Task: estimate the r2SCAN + T-matrix and Boltzmann transport result for Pt<sub>In</sub> in zinc-blende InP (charge -1, no free-carrier scattering, 1e20 defects/cm³) (remark: this method missed its lab check on dopants that give free carriers; the defect's scattering is probably a little low; rough, as its electronic state depends on the k-points).
Answer: average rate of phonon scattering by defects at 0.5 THz 0.13 ns⁻¹, average rate of phonon scattering by defects at 1 THz 4.5 ns⁻¹, average rate of phonon scattering by defects at 1.5 THz 78 ns⁻¹, average rate of phonon scattering by defects at 2 THz 56 ns⁻¹ and average rate of phonon scattering by defects at 3 THz 39 ns⁻¹

Task: estimate the r2SCAN + T-matrix and Boltzmann transport result for Rh<sub>C</sub> in diamond (C) (charge +1, no free-carrier scattering, 1e20 defects/cm³) (remark: this method missed its lab check on dopants that give free carriers).
Answer: average rate of phonon scattering by defects at 4 THz 7.1 ns⁻¹, average rate of phonon scattering by defects at 6 THz 880 ns⁻¹, average rate of phonon scattering by defects at 8 THz 110 ns⁻¹, average rate of phonon scattering by defects at 12 THz 46 ns⁻¹, average rate of phonon scattering by defects at 16 THz 83 ns⁻¹ and average rate of phonon scattering by defects at 24 THz 100 ns⁻¹

Task: estimate the r2SCAN + T-matrix and Boltzmann transport result for Mg<sub>In</sub> in bixbyite In<sub>2</sub>O<sub>3</sub> (C2-symmetric In site, charge +1, no free-carrier scattering, 1e20 defects/cm³) (remark: this method missed its lab check on dopants that give free carriers; the defect's scattering is probably a little low).
Answer: average rate of phonon scattering by defects at 0.5 THz 0.057 ns⁻¹, average rate of phonon scattering by defects at 1 THz 0.90 ns⁻¹, average rate of phonon scattering by defects at 1.5 THz 4.8 ns⁻¹, average rate of phonon scattering by defects at 2 THz 18 ns⁻¹, average rate of phonon scattering by defects at 3 THz 66 ns⁻¹ and average rate of phonon scattering by defects at 4 THz 81 ns⁻¹

Q: What does r2SCAN + T-matrix and Boltzmann transport give for Te<sub>C</sub> in beta-SiC (charge +2, no free-carrier scattering, 1e20 defects/cm³) (remark: this method missed its lab check on dopants that give free carriers; the defect's scattering is probably a little low)?
A: The average rate of phonon scattering by defects at 2 THz is 1.9 ns⁻¹, the average rate of phonon scattering by defects at 3 THz is 24 ns⁻¹, the average rate of phonon scattering by defects at 4 THz is 620 ns⁻¹, the average rate of phonon scattering by defects at 6 THz is 90 ns⁻¹, the average rate of phonon scattering by defects at 8 THz is 110 ns⁻¹ and the average rate of phonon scattering by defects at 12 THz is 120 ns⁻¹.